DFT results

formula	case	method	remark	calculated change in the gap between the host-like VBM and CBM on doping [eV]
F-doped ZnO (P63mc, 1.39% of O sites substituted, 5.9×10²⁰ cm⁻³)	periodic charge-neutral doping, pristine r2SCAN lattice constants, SOC not included	LAK on r²SCAN geometries	the same calculation in HSE06 missed its lab check	-0.026
diamond-structure Si (Fd-3m) in which B replaces 0.463% of the atoms (N_B = 2.3×10²⁰ cm⁻³)	periodic charge-neutral doping, pristine r2SCAN lattice constants, SOC not included	LAK on r²SCAN geometries	the same calculation in HSE06 missed its lab check	-0.010
β-phase Ga2O3 (C2/m) doped on Ga sites to Ge/(Ge + Ga) = 2.5 at.% (9.5×10²⁰ Ge atoms/cm³)	periodic supercell, dopant charge state q = 0, site next to 4 O, undoped r2SCAN cell parameters, site point group m, SOC not included	r²SCAN	the same calculation in HSE06 missed its lab check; another form is close in energy, and other methods may prefer it	-0.073
β-Ga2O3 (C2/m) with Sc on 4.17% of the Ga sites (1.6×10²¹ cm⁻³)	periodic array of neutral dopants, site beside 6 O, at the undoped r2SCAN lattice, site symmetry m, no spin-orbit coupling	LAK on r²SCAN geometries	the same calculation in HSE06 missed its lab check	0.159
InAs (F-43m) with Te on 3.7% of the As sites (6.6×10²⁰ cm⁻³)	periodic array of neutral dopants, at the undoped r2SCAN+rVV10 lattice, no spin-orbit coupling	r²SCAN	the same calculation in HSE06 missed its lab check	0.038
zinc-blende SiC (3C, F-43m) containing 7.6×10²⁰ N atoms/cm³ in place of 1.56% of the Si atoms	periodic doping, neutral charge state, lattice vectors held at pristine r2SCAN values, 3m symmetry at the dopant, SOC off	r²SCAN	not checked against measurements; other states lie between the host-like edges	0.061
ZnO:Y (P63mc, [Y] = 1.2×10²¹ cm⁻³, 2.78% of Zn sites)	periodic charge-neutral doping, pristine r2SCAN lattice constants, SOC not included	LAK on r²SCAN geometries	the same calculation in HSE06 missed its lab check	0.047
GaN (P63mc) with Si on 1.39% of the Ga sites (6.1×10²⁰ cm⁻³)	periodic array of neutral dopants, at the undoped r2SCAN lattice, no spin-orbit coupling	LAK on r²SCAN geometries	the same calculation in HSE06 missed its lab check	-0.004
β-phase Ga2O3 (C2/m) doped on Ga sites to Zr/(Zr + Ga) = 2.5 at.% (9.5×10²⁰ Zr atoms/cm³)	neutral dopant in a periodic supercell, site coordinated by 6 O, undoped r2SCAN lattice parameters, without SOC	r²SCAN	the same calculation in HSE06 missed its lab check	0.080
InAs (F-43m) with 6.25% of the As atoms replaced by Ge (1.1×10²¹ cm⁻³)	neutral dopants in a periodic supercell, lattice constants fixed at the undoped r2SCAN+rVV10 values, without SOC	HSE06 on r²SCAN geometries	this method missed its lab check	-0.063
P42/mnm SnO2 containing 8.6×10²⁰ Si atoms/cm³ in place of 3.12% of the Sn atoms	periodic charge-neutral doping, pristine r2SCAN lattice constants, SOC not included	HSE06 on r²SCAN geometries	this method missed its lab check	-0.165
Si (Fd-3m) with Bi on 3.12% of the Si sites (1.5×10²¹ cm⁻³)	periodic array of neutral dopants, at the undoped r2SCAN lattice, no spin-orbit coupling	LAK on r²SCAN geometries	the same calculation in HSE06 missed its lab check	-0.144
P42/mnm SnO2 containing 8.6×10²⁰ Ta atoms/cm³ in place of 3.12% of the Sn atoms	periodic charge-neutral doping, pristine r2SCAN lattice constants, SOC not included	LAK on r²SCAN geometries	the same calculation in HSE06 missed its lab check	0.080
InGaZnO4 (R3m) containing 1.4×10²¹ cm⁻³ of Zr_In defects (11.1% of In sites)	Ga and Zn ordered into separate layers, periodic impurities in the neutral charge state, lattice vectors from r2SCAN before doping, SOC off	LAK on r²SCAN geometries	the same calculation in HSE06 missed its lab check	0.085
2H-MoS2 (P63/mmc) with P on 2.08% of the S sites (7.7×10²⁰ cm⁻³)	bulk layered crystal, periodic array of neutral dopants, at the undoped r2SCAN+rVV10 lattice, no spin-orbit coupling	LAK on r²SCAN+rVV10 geometries	the same calculation in HSE06 missed its lab check	-0.076
ZnO:Mo (P63mc, [Mo] = 2.6×10²¹ cm⁻³, 6.25% of Zn sites)	periodic charge-neutral doping, pristine r2SCAN lattice constants, SOC not included	HSE06 on r²SCAN geometries	this method missed its lab check; its carriers are neither clearly free nor bound	-0.180
SnO2 (P42/mnm) with Hf on 2.08% of the Sn sites (5.7×10²⁰ cm⁻³)	periodic array of neutral dopants, at the undoped r2SCAN lattice, no spin-orbit coupling	r²SCAN	the same calculation in HSE06 missed its lab check	0.078
SiGe (F-43m) with P replacing 0.926% of the Si atoms (2.2×10²⁰ cm⁻³)	chemically ordered alloy, periodic neutral impurities, r2SCAN lattice of the undoped host, spin-orbit coupling neglected	r²SCAN	the same calculation in HSE06 missed its lab check	-0.007
diamond-structure Si (Fd-3m) in which In replaces 1.56% of the atoms (N_In = 7.7×10²⁰ cm⁻³)	periodic charge-neutral doping, pristine r2SCAN lattice constants, SOC not included	LAK on r²SCAN geometries	the same calculation in HSE06 missed its lab check	-0.170
P-substituted 2H-WS2 (P63/mmc, 1.56% of S replaced, N_P = 5.7×10²⁰ cm⁻³)	periodically doped bulk layered solid, neutral dopants, cell held at the pristine r2SCAN+rVV10 size and shape, no spin-orbit interaction	HSE06 on r²SCAN+rVV10 geometries	this method missed its lab check	-0.106
SiGe (F-43m) with Sn replacing 0.926% of the Si atoms (2.2×10²⁰ cm⁻³)	chemically ordered alloy, periodic neutral impurities, r2SCAN lattice of the undoped host, spin-orbit coupling neglected	LAK on r²SCAN geometries	the same calculation in HSE06 missed its lab check	-0.011
InGaZnO4 (R3m) containing 1.4×10²¹ cm⁻³ of Ce_Ga defects (11.1% of Ga sites)	Ga and Zn ordered into separate layers, periodic impurities in the neutral charge state, lattice vectors from r2SCAN before doping, SOC off	TASK on r²SCAN geometries	the same calculation in HSE06 missed its lab check; dopant states pin the Fermi level, so the carrier count is an estimate	0.072
crystalline Si3Ge (P-4m2) with 7.5×10²⁰ cm⁻³ of Bi impurities at 2.08% Si-site occupancy	ordered alloy, periodic array of neutral dopants, site beside 2 Si and 2 Ge, at the undoped r2SCAN lattice, site symmetry mm2, no spin-orbit coupling	TASK on r²SCAN geometries	the same calculation in HSE06 missed its lab check; another form is close in energy, and other methods may prefer it	-0.021
SiGe (F-43m) with Sn replacing 1.56% of the Si atoms (3.7×10²⁰ cm⁻³)	chemically ordered alloy, periodic neutral impurities, r2SCAN lattice of the undoped host, spin-orbit coupling neglected	LAK on r²SCAN geometries	the same calculation in HSE06 missed its lab check	-0.022